PBEsol gives InGaPSb (space group Pmmm) an enthalpy of formation of 0.20 eV per atom.